DFT results

According to rev-vdW-DF2, the reaction TaH* → Ta* + H* on Si-terminated TaSi2(10-12) has a Ta-H bond length in the transition state (breaking bond) of 2.72 angstrom, a magnitude of the imaginary vibrational wavenumber at the saddle point, slab kept rigid of 305 cm-1, a Bader charge on the adsorbate in the transition state (net) of 0.00 e and an E_ZPE(TS) − E_ZPE(IS) of -0.04 eV. At the rev-vdW-DF2 level, the elementary step TaHBr₄(ads) + H(ads) → TaBr₄(ads) + H₂(ads) on the Al-terminated (110) surface of Al₃Ta shows a Ta-H bond length in the transition state (breaking bond) of 2.42 angstrom, a forming H–H bond length in the transition state of 1.05 angstrom, a magnitude of the imaginary vibrational wavenumber at the saddle point, slab kept rigid of 1134 cm-1, a Bader charge on the adsorbate in the transition state (net) of -2.37 e and an E_ZPE(TS) − E_ZPE(IS) of -0.09 eV.